First-principles data

crystal, space group, system, theory, (V − V0)/V0 [%]
NaCuB2Te4, I422, at 4 GPa, PBEsol, -7.569
CrTaS4, P-6m2, under an applied pressure of 2 GPa, rev-vdW-DF2, -3.796
Ti4CoAlN2, P-6m2, under an applied pressure of 3 GPa, r2SCAN, -1.557
WTiS3Se, P3m1, under an applied pressure of 3 GPa, rev-vdW-DF2, -5.463
VNbC2, P-6m2, under an applied pressure of 10 GPa, PBE, -3.454
InPbTe, R-3m, at 1.5 GPa, rev-vdW-DF2, -5.248
Mo3O, P-31c, under an applied pressure of 4.5 GPa, PBEsol, -1.616
CsPbClBr2, P4/mmm, under an applied pressure of 1.5 GPa, PBE, -6.309